Calculated properties

With r²SCAN+rVV10, we obtain for the band of the bend of CH bonded to three Si (2 modes per cell) at the reacting site after the step PH3(g) → PH2* + H* (at the two atoms of one dimer (bare Si and bare C)) on pristine Si(001)(2×1) (supercell cross-section 2.4 nm²) (remark: the product may have lower forms) a mean harmonic wavenumber weighted by IR intensity of 961 cm-1 and a harmonic wavenumber ν̃ of the deuterated analogue (D instead of H) of 735 cm-1.